First-principles data

At the RPBE on rescaled r2SCAN geometries level, the bound Br–vacancy pair, with the vacancy on the Al site, in Ni2Al3 (P-3m1) (symmetry-distinct Al site of lowest energy, 5 Br–Ni and 3 Br–Al contacts) (remark: not checked against measurements; the lowest interstitial has a host atom off its site, which may take a high barrier to reach; includes the vacancy's move to another kind of site) shows an Eb of interstitial Br to the vacancy (no ZPE, Eb > 0 for attraction) of 2.88 eV and a trapping energy of interstitial bromine at the vacancy (positive if trapping is favourable, including r2SCAN zero-point energy) of 2.88 eV.
At the r2SCAN+rVV10 on rescaled r2SCAN geometries level, the bound Br–vacancy pair, with the vacancy on the Si site, in cobalt monosilicide (P213) (Br adjacent to 7 Co and 6 Si) (remark: not checked against measurements; the small cell strains the interstitial, raising its energy) shows an Eb of interstitial Br to the vacancy (no ZPE, Eb > 0 for attraction) of 8.44 eV and a trapping energy of interstitial bromine at the vacancy (positive if trapping is favourable, including r2SCAN zero-point energy) of 8.45 eV.